| Compound | Space group | System | Functional | Result |
|---|---|---|---|---|
| InCu3O2 | Cmce | (1 1 0) surface plane, t_film = 9.2 Å | vdW-DF-cx | electron affinity (EA) 4.06 eV |
| Ta3B2 | P4/mbm | (1 0 1) surface plane, t_film = 5.8 Å | DFT-r2SCAN | calculated band gap 0.00 eV |